At the an independent-particle absorption spectrum (r2SCAN, shifted to HSE06's gap) level, rhombohedral LuGaS2 (R3m, no. 160) shows an ε_∞ (IPA) of 7.48, a static birefringence Δn (IPA) of 0.122, a long-wavelength refractive index (IPA) of 2.73, a polarization anisotropy of the absorption onset of 0.11 eV and a computed absorption onset relative to the band gap of 1.27 eV.